C10H16Ag2I4N4 [P-1] by r2SCAN+rVV10 -> mean Bader charge (Ag) 0.32 e, mean Bader charge (C) 0.50 e, mean Bader charge (N) -1.34 e, mean Bader charge (H) 0.12 e, mean Bader charge (I) -0.53 e
monoclinic F5O7V6 [No. 5] by r2SCAN+U -> mean Bader charge (V) 2.04 e, mean Bader charge (O) -1.20 e, mean Bader charge (F) -0.78 e
monoclinic CoLi4MnO6 [No. 5] by r2SCAN+U -> mean Bader charge (Li) 0.90 e, mean Bader charge (Co) 1.66 e, mean Bader charge (Mn) 1.99 e, mean Bader charge (O) -1.21 e
cubic GaZr3 [No. 223] by r2SCAN meta-GGA -> mean Bader charge (Zr) 0.54 e, mean Bader charge (Ga) -1.62 e
triclinic C6H12N2O3 [No. 2] by r2SCAN+rVV10 -> mean Bader charge (C) 0.63 e, mean Bader charge (H) 0.23 e, mean Bader charge (O) -1.27 e, mean Bader charge (N) -1.33 e
hexagonal BeNpP [No. 194] by r2SCAN meta-GGA -> mean Bader charge (Np) 1.22 e, mean Bader charge (Be) 1.22 e, mean Bader charge (P) -2.43 e
triclinic C10H10N8Ni [No. 2] by r2SCAN+rVV10 -> mean Bader charge (Ni) 1.24 e, mean Bader charge (C) 0.20 e, mean Bader charge (N) -0.51 e, mean Bader charge (H) 0.08 e
triclinic CrO12P4 [No. 2] by r2SCAN+U -> mean Bader charge (Cr) 2.11 e, mean Bader charge (P) 3.87 e, mean Bader charge (O) -1.47 e
tetragonal CuNi5Zn4 [No. 123] by r2SCAN meta-GGA -> mean Bader charge (Ni) -0.19 e, mean Bader charge (Cu) 0.00 e, mean Bader charge (Zn) 0.24 e
tetragonal Ni2Pt9Ti [No. 123] by r2SCAN meta-GGA -> mean Bader charge (Ti) 1.70 e, mean Bader charge (Ni) 0.52 e, mean Bader charge (Pt) -0.31 e
tetragonal Ag2RuZn5 [No. 139] by r2SCAN meta-GGA -> mean Bader charge (Ru) -0.57 e, mean Bader charge (Ag) -0.23 e, mean Bader charge (Zn) 0.20 e
rhombohedral Ga4MgPd2Sr [No. 166] by r2SCAN meta-GGA -> mean Bader charge (Sr) 1.37 e, mean Bader charge (Mg) 1.62 e, mean Bader charge (Pd) -1.08 e, mean Bader charge (Ga) -0.21 e
tetragonal InLa5Mg4 [No. 123] by r2SCAN meta-GGA -> mean Bader charge (La) 0.77 e, mean Bader charge (Mg) -0.61 e, mean Bader charge (In) -1.40 e
monoclinic Al3C3Mo4Nb2 [No. 15] by r2SCAN meta-GGA -> mean Bader charge (Nb) 1.15 e, mean Bader charge (Mo) 0.27 e, mean Bader charge (Al) 0.44 e, mean Bader charge (C) -1.56 e
Nb2MnNi9 [P4/mmm] by r2SCAN meta-GGA -> mean Bader charge (Nb) 1.27 e, mean Bader charge (Mn) 0.72 e, mean Bader charge (Ni) -0.36 e
tetragonal MgPdSi2Sr [No. 119] by r2SCAN meta-GGA -> mean Bader charge (Sr) 1.35 e, mean Bader charge (Mg) 1.56 e, mean Bader charge (Pd) -0.94 e, mean Bader charge (Si) -0.99 e
monoclinic Cl7Cs3Pu [No. 8] by r2SCAN+U -> mean Bader charge (Cs) 0.89 e, mean Bader charge (Pu) 2.30 e, mean Bader charge (Cl) -0.71 e
Sr5Au6 [Cmmm] by r2SCAN meta-GGA -> mean Bader charge (Sr) 1.39 e, mean Bader charge (Au) -1.16 e
rhombohedral F6InNb [No. 148] by r2SCAN meta-GGA -> mean Bader charge (In) 1.01 e, mean Bader charge (Nb) 3.16 e, mean Bader charge (F) -0.69 e
tetragonal BiLa2Mg [No. 123] by r2SCAN+rVV10 -> mean Bader charge (La) 0.98 e, mean Bader charge (Mg) -0.35 e, mean Bader charge (Bi) -1.61 e
rhombohedral NaPaS6Y2 [No. 146] by r2SCAN+rVV10 -> mean Bader charge (Na) 0.87 e, mean Bader charge (Y) 2.05 e, mean Bader charge (Pa) 2.37 e, mean Bader charge (S) -1.22 e
Mg2CoIn8 [P4/mmm] by r2SCAN meta-GGA -> mean Bader charge (Mg) 1.46 e, mean Bader charge (Co) -0.43 e, mean Bader charge (In) -0.31 e
orthorhombic CuLaSSe2Sn [No. 63] by r2SCAN meta-GGA -> mean Bader charge (La) 1.81 e, mean Bader charge (Cu) 0.34 e, mean Bader charge (Sn) 1.05 e, mean Bader charge (Se) -1.03 e, mean Bader charge (S) -1.15 e
tetragonal ordered Ta0.2Nb0.8Rh [No. 123] by r2SCAN meta-GGA -> mean Bader charge (Ta) 1.10 e, mean Bader charge (Nb) 1.03 e, mean Bader charge (Rh) -1.04 e